Simulation summary

C7H7BrN2O [No. 2] was studied in r²SCAN+rVV10, where its C45 equals 0.9 GPa, its C46 equals 3.8 GPa and its C56 equals -0.4 GPa.
Within r2SCAN, Sr2CaMg [No. 99] is found to have a C11 of 27.4 GPa, a C12 of 8.5 GPa, a C13 of 14.0 GPa, a C33 of 22.5 GPa, a C44 of 12.8 GPa and a C66 of 12.5 GPa.
Ru5GaAl6 [No. 71] was studied in r2SCAN, where its C11 equals 370 GPa, its C12 equals 109 GPa, its C13 equals 112 GPa, its C22 equals 289 GPa, its C23 equals 166 GPa and its C33 equals 344 GPa.
Within r²SCAN+rVV10, BiIn2SbTe4 [No. 10] is found to have a C44 of 43.5 GPa, a C55 of 42.9 GPa, a C66 of 28.1 GPa, a C15 of -21.4 GPa, a C25 of 21.6 GPa and a C35 of 0.2 GPa.